DFT results

## clean GaAs(001) beta2(2x4), neutral Ge atom on Ga's site, cell cross-section 2.55 nm² parallel to the surface
HSE06-D3(BJ)//r2SCAN+rVV10 results
remark: r2SCAN+rVV10 missed its lab check
ΔE_seg(6→2, 3-fold site), negative = favourable: -0.76 eV